Simulation summary

Mg24HgZn4Ni3O32 (I4/mmm) by r²SCAN+U -> incompressibility 171 GPa
Y2ZrN3 (P-3m1) by r²SCAN -> incompressibility 200 GPa
cubic double perovskite barium zinc tungstate by r²SCAN+U -> incompressibility 142 GPa
Hf2TiN2 (R-3m) by r²SCAN -> incompressibility 214 GPa
Mg3Hg12FeS16 (magnesium mercury iron sulfide) (I-43m) by r²SCAN+rVV10 -> incompressibility 62 GPa
intermetallic La3Sn4 (Cmcm) by r²SCAN -> incompressibility 57 GPa
NiPdSi (nickel palladium silicide) (P-62m) by PBEsol -> incompressibility 213 GPa
intermetallic PdCu5 (Cmmm) by r²SCAN -> incompressibility 167 GPa
Sc2Co5B4 (Pbam) by r²SCAN -> incompressibility 211 GPa
barium azide (P2_1/m) by r²SCAN -> incompressibility 39 GPa [observed: bulk modulus 42 GPa]
GdNb2O6 (P-1) by r²SCAN+rVV10 -> incompressibility 128 GPa
ZrSiPo (P4/nmm) by r²SCAN -> incompressibility 39 GPa
intermetallic Ba2Mg17 (R-3m) by r²SCAN+rVV10 -> incompressibility 33 GPa
ordered Hf0.8Ti0.2N (C2/m) by r²SCAN -> incompressibility 271 GPa
AgCd2GaSe4 (silver cadmium gallium selenide) (Cm) by r²SCAN+rVV10 -> incompressibility 51 GPa
Ca7Hf12SnO32 (calcium hafnium tin oxide) (Cm) by r²SCAN -> incompressibility 121 GPa